Computed values

Within SevenNet-l3i5 (machine-learned potential), orthorhombic HfW2C2 (Immm) is found to have a bulk modulus K of 221 GPa. trigonal Nb3S5Se (P3m1) was studied in rVV10, where its bulk modulus K equals 51 GPa.